LAK run on Ge8SiC7 [P3m1], under 1.5 GPa pressure finished: computed VBM–CBM gap = 0.0 eV
PET-OMat-S (machine-learned potential) run on Cd2SSe, free-standing 2D crystal (remark: without LO-TO splitting) finished: highest-frequency Γ mode without LO–TO splitting = 222 cm-1
MACE-MPA-0 (machine-learned potential) run on Sn5Se6 [R-3m] (remark: doubtful: it includes the strain energy of another functional's geometry) finished: E_f = -0.4 eV per atom
GGA-PBEsol run on KNaZn3O4 [Cm], under biaxial strain of +0.75% in the (001) plane finished: E(ε) − E(0) = 0.397 meV per atom, mean in-plane stress (negative in compression) = 0.716 GPa
r²SCAN+D3(BJ) run on C4H8N12Se6 [P21/c] (remark: doubtful: the gap is so narrow that the bands may be crossed or inverted) finished: computed Eg (direct) = 0.079 eV
HSE run on GaAl2N2As [P3m1] finished: computed VBM–CBM gap = 0.0 eV
HSEsol run on Ni2CuSn [Pmmn] finished: mean density of states in a window of roughly ±0.2 eV centred on EF = 0.322 states/eV per atom
HSE run on InSiTe3, free-standing 2D crystal, ε_biax = +1.5% in plane finished: mean nearest-neighbour (NN) spacing = 2.576 angstrom, geometric thickness (center to center of the outermost atoms) = 3.723 angstrom, minimum first-shell distance around Te = 2.517 angstrom, longest Te bond length in the first coordination shell = 2.517 angstrom